At the HSE06 level, antisite B on the N sublattice in BN [F-43m] (charge +3, spin 1/2, about C1 symmetry, nucleus: B with 3 N at 1.48 to 1.60 Å and 1 B at 1.67 Å, 1.67 Å from the atom with the most spin) (remark: this charge is never the stable one; in a test radical the isotropic part was over 25% off the all-electron value) shows an A(¹¹B) principal value (smallest in magnitude) of 23.3 MHz, an intermediate-magnitude principal value of the ¹¹B hyperfine tensor of 24.8 MHz, a ¹¹B principal hyperfine component A_zz (largest in magnitude) of 61.5 MHz and a core spin-polarisation contribution to the ¹¹B Fermi contact term of -14.1 MHz.